Computed values

formula & symmetry & case & functional & remark & result \\
\hline
SnGe$_2$SiO$_8$ & No. 35 & substitutional Bi on the Ge site (site 1 of 2), 1-in-4 replacement & DFT (LDA) & doubtful: it includes the strain energy of another functional's geometry & substitution energy 4.18 eV \\
Heusler LiPd$_2$Ga & - & (110) facet, thickness t = 10.5 Å & DFT-PBEsol & - & work function 4.27 eV \\
ZrNbCN & No. 160 & - & DFT-r2SCAN & - & density of states within about 0.4 eV of the Fermi level 0.319 states/eV per atom \\
AgAu$_3$Hg$_4$Te$_4$I$_4$ & No. 6 & - & PET-OMAD-S (machine-learned potential) & - & bulk modulus 26 GPa \\
Pt$_2$Si$_3$C$_3$Sn$_2$ & No. 156 & - & r2SCAN+SOC & - & density of states within about 0.4 eV of the Fermi level 0.234 states/eV per atom \\
TiW2 & P-3m1 & (0001) surface, 16.5 Å film & DFT (LDA) & - & work function 3.83 eV \\
HfMoP & No. 189 & (10$\bar{1}$0) facet, thickness t = 18.0 Å & DFT-PBE & - & mean distance to the nearest neighbour 2.567 Å; distance between the film's outermost nuclei 16.47 Å; shortest distance between two atoms 2.417 Å \\
InAlPAs & No. 160 & (11$\bar{2}$0) facet, thickness t = 4.0 Å & PBE+rVV10L & - & electron affinity 3.67 eV \\
Fe5PtNi4 & Pmmm & (110) surface, 6.3 Å film & DFT-PBE & - & net moment 1.71 μB/atom \\
ZrRu2 & P63/mmc & (10-10) surface, 8.9 Å film & DFT-PBE & - & density of states within about 0.2 eV of the Fermi level 1.416 states/eV per atom \\
ZnSiN2 & P21/c & - & DFT-PBE & - & mean distance from Si to its 4 nearest neighbours 1.769 Å \\
manganese monoarsenide & No. 62 & (100) facet, thickness t = 5.4 Å & DFT-PBEsol & - & net moment 1.42 μB/atom \\
NiPtO$_4$ & No. 10 & isolated sheet, 1 monolayer & rev-vdW-DF2 & - & mean distance to the nearest neighbour 1.923 Å; height between the outermost atoms 1.940 Å; lattice constant a 2.983 Å; lattice constant b 5.155 Å \\
Hf$_2$TiSnS$_8$ & No. 6 & isolated sheet, 1 monolayer & DFT-PBE & - & electron affinity 5.93 eV \\
dolomite-type SrB2SnO6 & R-3 & In substituting for Sn, 1 in 4 & DFT-r2SCAN & - & lattice constant a 4.964 Å; lattice constant c 16.96 Å; mean distance from the doped site to its 6 nearest neighbours 2.144 Å; change in volume per atom 1.159 % \\
Co$_3$GeSnS$_2$ & No. 166 & substitutional Li on the Ge site, 1-in-4 replacement & DFT-PBEsol & - & net spin moment of the cell 0.000 μB; largest spin moment on one atom 0.000 μB \\
Sc$_2$CN & No. 123 & - & MACE-MPA-0 (machine-learned potential) & - & shear modulus (Hill average) 101.9 GPa; Young's modulus (Hill average) 253.2 GPa; energy of mixing from ScN and ScC in the Fm-3m structure 61.84 meV/atom; Poisson's ratio (Hill average) 0.242; longitudinal speed of sound in a polycrystal 8.764 km/s; transverse speed of sound in a polycrystal 5.113 km/s \\
B31 nickel monosilicide & - & substitutional Ge on the Si site, doped with 25% germanium & DFT-PBE & - & density of states within about 0.4 eV of the Fermi level 0.282 states/eV per atom \\
InGaAsBi & No. 160 & (11$\bar{2}$0) facet, thickness t = 11.0 Å & r2SCAN+D4 & doubtful: it includes the strain energy of another functional's geometry & surface energy 0.55 J/m2 \\
Hg$_3$O$_2$Cl$_2$ & No. 14 & (001) facet, thickness t = 6.4 Å & MACE-MPA-0 (machine-learned potential) & doubtful: the cells may differ in a second way, such as a distortion that only some of them made, so their differences needn't come from the stated change & surface energy 0.12 J/m2 \\
zinc blende SiGe & - & (110) facet, H-terminated 5.9 Å slab & WC & - & ionization energy 4.61 eV \\
Au$_3$CuNi$_2$Sn$_2$ & No. 38 & substitutional Ag on the Cu site, 1-in-4 replacement & MACE-MPA-0 (machine-learned potential) & doubtful: it relaxed to a cell whose proportions differ from the given one's by over 8% & substitution energy 0.32 eV \\
alpha-LiAlO2 & R-3m & (11-20) surface, 8.4 Å film & PBE0@PBE & - & electron affinity 1.61 eV \\
α-GeTe & R3m & (11-20) surface, 8.4 Å film & DFT-r2SCAN & - & ionization energy 4.90 eV \\
Mg5In & P-62m & (10-10) surface, 19.2 Å film & DFT-PBEsol & - & density of states within about 0.2 eV of the Fermi level 0.429 states/eV per atom \\
Ti$_3$CN$_2$ & No. 71 & - & DFT-r2SCAN & doubtful: it includes the strain energy of another functional's geometry & energy of formation -1.70 eV/atom \\
hexagonal Na3Bi & P63/mmc & (0001) surface, 11.2 Å film & PET-MAD-S 1.6 (machine-learned potential) & - & surface energy 0.36 J/m2 \\
CrFeB$_8$ & No. 10 & - & DFT-PBE & - & lowest optical phonon at the zone centre (negative if imaginary) 263.0 cm⁻¹ \\
InBP2 & R3m & (11-20) surface, 5.4 Å film & DFT-PBEsol & - & surface energy 0.20 J/m2 \\
Al$_2$In$_4$P$_2$As$_3$Sb & No. 1 & - & PET-MAD-S 1.6 (machine-learned potential) & - & energy of formation -0.41 eV/atom \\
Al$_2$NP & No. 156 & (11$\bar{2}$0) facet, thickness t = 7.0 Å & DFT-PBE & - & mean distance to the nearest neighbour 1.971 Å; distance between the film's outermost nuclei 6.386 Å; shortest distance between two atoms 1.814 Å \\
TiNbB2 & Amm2 & neutral B vacancy (site 2 of 2), 28-atom cell, from the pure elements & PET-OMat-S (machine-learned potential) & - & defect formation energy 3.08 eV \\